crystal & space group & system & method & remark & result & observed \\
\hline
BiCsN & C2/m & substitutional arsenic on the nitrogen site, 1 out of 8 & LDA & - & density of states within about 0.4 eV of the Fermi level 0.587 states/eV per atom & - \\
AuSnInSe3 & Cmcm & Bi substituting for Sn, 1 in 6 & r2SCAN & doubtful & substitution energy 0.9 eV & - \\
Ga$_{5}$AgMg$_{4}$ & P4/mmm & (101) facet, 8.9-Å-thick slab & r2SCAN & - & work function 3.9 eV & - \\
AlRh$_{2}$Ta & P4/mmm & - & r2SCAN+SOC & - & energy of formation -0.9 eV/atom & - \\
Zn$_{2}$CdMg$_{3}$S$_{6}$ & Cm & neutral zinc-on-magnesium antisite defect (site 3 of 3), 36-site supercell & HSE06 & - & calculated widest gap near the Fermi level 3.287 eV; calculated gap between filled and empty levels 3.287 eV & - \\
CsHS2O7 & P-1 & P substituting for O (site 7 of 7), 1 in 28 & r2SCAN+rVV10 & - & substitution energy 3.8 eV & - \\
ScY$_{2}$Mg$_{3}$ & P4/mmm & (110) facet, 7.8-Å-thick slab & r2SCAN & - & surface energy 1.1 J/m2 & - \\
SnInPd$_{4}$Ca$_{2}$ & - & (10$\bar{1}$0)-cut slab, thickness ~8 Å, Mg replacing the outermost Ca atoms & HSE06 & - & density of states within about 0.2 eV of the Fermi level 0.361 states/eV per atom & - \\
CuCd2InS4 & Fmm2 & - & r2SCAN & - & median energy of the optical transitions 5.331 eV & - \\
AlAgO$_{2}$ & Pna2$_{1}$ & substitutional gallium on the silver site, x_Ga = 25% & PBEsol & - & lattice constant a 5.232 Å; lattice constant b 6.969 Å; lattice constant c 5.539 Å; mean distance from the doped site to its 4 nearest neighbours 2.312 Å; change in volume per atom 0.384 % & - \\
ZnNi$_{12}$Sb$_{3}$ & P4/mmm & substitutional silver on the nickel site (site 3 of 5), x_Ag = 8.33% & LDA & - & density of states within about 0.4 eV of the Fermi level 0.803 states/eV per atom & - \\
AgRbO$_{2}$ & Pmmm & substitutional nitrogen on the oxygen site, 1 out of 16 & PBEsol & - & substitution energy 3.6 eV & - \\
Ba3Pb5 & Cmcm & Ag substituting for Pb (11-fold site), 1 in 20 & PBEsol & - & substitution energy 1.0 eV & - \\
Al$_{3}$Pt$_{2}$Rh & P4/mmm & (110) facet, 6.2-Å-thick slab & v2-sregTM & - & work function 5.0 eV & - \\
AuLa$_{2}$ & Pnma & - & HSE06 & - & density of states within about 0.4 eV of the Fermi level 0.742 states/eV per atom & - \\
Pt$_{3}$Co & Pmmm & - & HSE06 & - & density of states within about 0.2 eV of the Fermi level 0.615 states/eV per atom; spin polarisation near the Fermi level -29.69 %; largest spin moment on one atom 2.456 μB & Pt3Co (Cu3Au type, Pm-3m): ordered moment 1.64 μB (for Co, atomically ordered) \\
Ga$_{3}$Pt$_{4}$MgSr$_{2}$ & P$\bar{4}$m2 & neutral platinum-on-gallium antisite defect (8-fold site), 40-site supercell, all Δμ = 0 relative to the elemental phases & WC & doubtful: it includes the strain energy of another functional's geometry & defect formation energy 0.4 eV & - \\
DyCu2Si2 & I4/mmm & - & SevenNet-l3i5 (machine-learned potential) & - & volume 16 Å³/atom & - \\
TiNbCN & P4mm & neutral Ti vacancy (next to 5 C and 1 N), 32-atom cell & r2SCAN & - & mean outward shift of the defect site's first shell of neighbours 0.051 Å; largest shift of a host atom 0.114 Å & - \\
GaZn$_{2}$La & Pmma & - & BEEF-vdW & - & density of states within about 0.4 eV of the Fermi level 0.466 states/eV per atom & - \\
rhombohedral USrO$_{4}$ & - & (11$\bar{2}$0) facet, 3.9-Å-thick slab & HISS & - & calculated smallest direct gap 4.738 eV & - \\
Ni$_{8}$PtCo$_{2}$ & C2/m & - & EAM (force field) & - & shear modulus (Hill average) 76.30 GPa; Young's modulus (Hill average) 201.8 GPa; Poisson's ratio (Hill average) 0.323; longitudinal speed of sound in a polycrystal 5.231 km/s; transverse speed of sound in a polycrystal 2.678 km/s; elastic Debye temperature 400.3 K & - \\
HfTaS2Se2 & Cm & arsenic substitutional on selenium (As_Se) (next to 3 Ta), 1/12 substitution & HSE06+D3(BJ) & - & density of states within about 0.4 eV of the Fermi level 0.175 states/eV per atom & - \\
CdVI$_{4}$ & - & neutral vanadium-on-iodine antisite defect (next to 1 Cd and 2 V) in a sheet, 36-site supercell & PBEsol & doubtful & electron affinity 4.3 eV & - \\
Pt$_{2}$Sn$_{2}$SSe$_{7}$ & P1 & neutral platinum vacancy defect (next to 6 Se), 36-site supercell, all Δμ = 0 relative to the elemental phases & HSE06 & doubtful: it includes the strain energy of another functional's geometry & defect formation energy 3.5 eV & - \\
CuAuBa$_{2}$As$_{2}$ & P$\bar{6}$m2 & (11$\bar{2}$0) facet, 11.0-Å-thick slab & r2SCAN & - & electron affinity 3.1 eV & - \\
Ag$_{2}$Au$_{6}$Ge & Cmmm & (110) facet, 13.8-Å-thick slab & TM & - & work function 4.9 eV & - \\
AlNiHf$_{4}$ & I422 & neutral hafnium-on-nickel antisite defect, 24-site supercell & r2SCAN & - & largest shift of a host atom 0.153 Å & - \\
GaZn$_{8}$Mg$_{3}$ & Cm & neutral magnesium vacancy defect (next to 1 Ga, 3 Mg and 12 Zn), 36-site supercell, all Δμ = 0 relative to the elemental phases & PBEsol & - & defect formation energy 1.1 eV & - \\
RuScSi & P$\bar{6}$2m & (10$\bar{1}$0) facet, 5.9-Å-thick slab & PET-MAD-S 1.6 (machine-learned potential) & - & surface energy 2.3 J/m2 & - \\
Zr3GeO8 & I-42m & Cu substituting for Zr (4-fold site), 1 in 12 & PBEsol & - & substitution energy 11.7 eV & - \\
In2Ga4AlSb7 & Imm2 & neutral In-on-Sb antisite (next to 1 Al and 3 Ga), 28-atom cell & r2SCAN+D4 & doubtful & net spin moment of the cell 0.222 μB; largest spin moment on one atom 0.032 μB & - \\